Q: What does r²SCAN give for La2V2N5 (P1)?
A: The electron band mass is 2.50 m₀.

Q: What does r²SCAN give for Hf2IrIn (P4/mmm)?
A: The modulus of the Hf atomic spin moment with SO coupling is 0.15 Bohr magnetons.

Q: What does r²SCAN+rVV10 give for Ag2ScTe3 (C2/m)?
A: The EFG V_zz (Sc) is -1.37 ×10²¹ V/m², the quadrupole asymmetry parameter for scandium is 0.51, the Sc NQCC (absolute value) is 7.28 MHz and the highest-frequency Sc NQR line is 1.52 MHz.

Q: What does r²SCAN give for Sr6Au5As (Immm)?
A: The spectral position of the reflectivity minimum is 430 nm and the reflectance at the local minimum of the reflection spectrum is 27 %.